formula & system & functional & remark & result \\
\hline
solid Sr2(C9H19N4)4 (C9H19N4 has SMILES CC(=CC(C)=NN(C)C)[N-]N(C)C) & molecular crystal, SG P21/c, 2 f.u./primitive cell & rev-vdW-DF2 & - & calculated density 1.309 g/cc; unique-axis lattice constant 14.077 Å \\
solid C2F6Te2 (SMILES FC(F)(F)[Te][Te]C(F)(F)F) & molecular crystal, SG P21/c, 4 f.u./primitive cell & rev-vdW-DF2 & - & calculated density 3.457 g/cc; unique-axis lattice constant 11.268 Å; lowest zone-centre optical phonon wavenumber 23 1/cm \\
monoclinic (P21/c) Hf0.5Zr0.5O2 with Sr on 3.12% of the cation sites and Ta on 6.25% of the cation sites & stress-free, one quasi-random Zr15Hf14Ta2SrO64 cell & r²SCAN+rVV10 & - & calculated density 7.981 g/cc; effective polar phonon frequency ω_eff 340 1/cm \\
amorphous Co65Ti35 (a-Co65Ti35) & melt-quench amorphous model, starting magnetic order ferromagnetic & PBEsol & a learned potential made the glass & mass per unit volume 7.61 g/cc \\